DFT results

ZrPtS₄ (space group P2/m, #10) (-3% uniaxial deformation along [010]) was studied in GW (G0W0@PBE), where its calculated energy band gap equals 1.21 eV.